DFT results

Within optB88-vdW, a (11-20)-oriented surface of PbSnSe2 (lead tin selenide) (No. 166) (6.4 Å thick film) (remark: doubtful: it includes the strain energy of another functional's geometry) is found to have a surface energy γ of 0.65 J/m². The (110) surface of Fe5O8 (C2/m) (4.8 Å film) was studied in PBEsol, where its net magnetization equals 1.16 μB/atom.